Computed values

α-cristobalite SiO2(101) surface with 4.9 single silanols/nm², etch step (*NH)Si(CH3)3 + HF(g) + H2O(g) → *NH2 + H2O(g) + SiF(CH3)3(g) (HF breaking the last Si-N back bond, with H2O as the proton's relay), A_cell = 1.63 nm²
functional: RPBE//r²SCAN+rVV10
remark: r2SCAN+rVV10 missed its lab check on barriers
activation energy Ea with respect to the adsorbed reactant state: 0.84 eV
ETS (relative to separated reactants): 0.09 eV
ΔE‡_rev (adsorbed products → TS): 1.24 eV